With ωB97M-V/SMD//B3LYP-D4, we obtain for the second transition state in the aqueous cleavage of the Zn-O bond of Zn(OH)(H2O)2-OIn(OH)2(H2O) (a cluster model of an oxide of In, Ga, Zn or Sn, such as IGZO or ITO) by oxalic acid (3 further explicit waters, etchant at 1 mol/L, a path on which the metal first binds the new group; at this point: Zn-O forms) a Zn-O WBO (bond to leaving group) of 0.16.